Simulation summary

SrCaTi2O6 (Pmc2_1) by HSE06 => computed minimum direct band gap 3.93 eV, computed band gap in the presence of spin-orbit coupling 3.88 eV
NiRhBe2 (Fm-3m), (331)-oriented surface, ISPIN = 1 by r2SCAN => surface energy 2.91 J m⁻²
V4Pt2CN (P-3m1) by r2SCAN => bulk modulus B 249 GPa
Cu2GeTeS2 (Imm2), point defect W_Cu by the study of a defect (r2SCAN, against HSE06's band edges) => defect formation energy at mid-gap under the most favorable growth conditions 3.71 eV
Ca3CuSi2 (Pnma) by r2SCAN+rVV10 => density 2.77 g/cm3, decomposition energy ΔEd (compound minus competing phases) 48 meV atom⁻¹, cohesive energy 3.85 eV atom⁻¹, density of states at the Fermi level 0.55 per eV per atom
BeAl2SiN4 (I-42m), (110)-oriented surface by r2SCAN+rVV10 (remark: from the mean of two faces 1.3 eV apart) => semilocal electron affinity χ = E_vac − EC 2.68 eV, ionization energy (IE) calculated with a semilocal XC functional 6.69 eV
BaAl5 (P6/mmm), (10-11)-oriented surface by r2SCAN+rVV10 => work function φ 3.88 eV
monoclinic ZrO2 by G0W0 from r2SCAN (with r2SCAN's spin-orbit coupling added) => computed spin-orbit-corrected G0W0 minimum direct gap 5.62 eV, smallest vertical gap minus band gap by single-shot GW including spin-orbit effects 0.05 eV